DFT results

formula; space group; functional; remark; magnetization M [μ_B/atom]
tetragonal TaNb4Fe4Si4; I4/m, #87; DFT (r2SCAN); -; 0.00
monoclinic YFeSiO5; C2/c, #15; DFT (r2SCAN); -; 0.00
monoclinic Fe3O2F5; P21/c, #14; hybrid DFT (HSE06); -; 0.00
CaTiInSi2; Cmc21; DFT (r2SCAN); -; 0.00
monoclinic Ti3C2; C2/m, #12; DFT (r2SCAN); -; 0.00
orthorhombic BaAu2GeS4; C2221, #20; DFT (r2SCAN); -; 0.00
orthorhombic Na2YbMgS3; Pnma, #62; DFT (r2SCAN); -; 0.00
triclinic Hf2S5; P-1, #2; r2SCAN+rVV10; -; 0.00
SnVO3F; P21/c; r2SCAN+rVV10; the magnetic order is undecided; 0.33
cubic TaV2In; Fm-3m, #225; DFT (r2SCAN); -; 0.00
rhombohedral TiMn4Al3; R-3m, #166; DFT (r2SCAN); -; 1.40
Pt2Sn; I4/mmm; r2SCAN+rVV10; -; 0.00
Pb3Se4; C2/m; r2SCAN+rVV10; -; 0.00
trigonal IrZn4C3; P-3, #147; DFT (r2SCAN); -; 0.00
rhombohedral Hg4InAsSe4; R3m, #160; r2SCAN+rVV10; -; 0.00
tetragonal Pt3HgCd2; P4/nmm, #129; DFT (r2SCAN); -; 0.00